DFT results

As2 Li1 Na1 Sn1 in C2/m by r2SCAN+rVV10 -> electric field gradient Vzz at Na -1.45 ×10²¹ V/m², electric field gradient asymmetry η at the sodium nucleus 0.55, Na quadrupolar coupling constant CQ (absolute value) 3.63 MHz, highest Na NQR frequency 1.91 MHz, electric field gradient Vzz at Li 0.085 ×10²¹ V/m², electric field gradient asymmetry η at the lithium nucleus 0.97
Br1 C1 Na1 O2 in C2/m by r2SCAN -> electron effective mass for density of states calculations 0.51 m_e, effective density of states in the conduction band at 300 K 9.2e+18 per cm³, splitting between the lowest and second-lowest conduction bands 1.02 eV, hole eff. mass 1.8 m_e, mdh* 12 m_e, valence band effective density of states Nv at 300 K 1.1e+21 per cm³